First-principles data

When the (110) surface of half-Heusler VRuSb (F-43m) (6.3 Å film) is calculated with r²SCAN+rVV10, the work function is 4.43 eV.

When the point defect Zr(Mo) in gamma-molybdenum monocarbide (1 in every 18 substituted) is calculated with DFT (r2SCAN), the a is 2.928 Å, the c is 2.826 Å, the average bond length at the dopant site (6 nearest neighbors) is 2.288 Å and the volume change per atom is 1.486 %.

We ran DFT (r2SCAN) on the neutral point defect V(Sr) in SrPdP (P-6m2, no. 187) (pure-element reservoirs, 24-atom supercell) (remark: doubtful) and found that its formation energy is 4.31 eV.

We ran DFT (r2SCAN) on the (001) face of MgAu6Zn5 (Immm, no. 71) (13.1 Å thick film) and found that its average distance from each atom to its closest neighbor is 2.704 Å, its extent of the slab's atomic coordinates along the surface normal is 11.16 Å and its min. internuclear distance is 2.678 Å.

When the point defect In(Si) in HfWSi (Pnma, no. 62) (1 in every 8 substituted) is calculated with DFT (r2SCAN), the density of states within about 0.4 eV of the Fermi energy is 0.338 states/eV per atom.

When the point defect S(P) in InGaPSb (P3m1, no. 156) (1 in every 9 substituted) is calculated with r²SCAN+rVV10 (remark: doubtful), the substitution energy E_sub is 0.01 eV.

We ran DFT (r2SCAN) on the neutral point defect Nb(Co) (next to 6 Co, 2 Nb, 2 Ni and 2 Ta) in TaNbCo5Ni (P4/mmm, no. 123) (pure-element reservoirs, 32-atom supercell) (remark: doubtful: the cells may be in different spin or electronic states, so their differences needn't come from the stated change) and found that its formation energy is 0.75 eV.

When the (110) face of IrCoAl2 (P4/mmm, no. 123) (4.1 Å thick film) is calculated with PBEsol+DMFT, the theoretical band gap is 0.00 eV.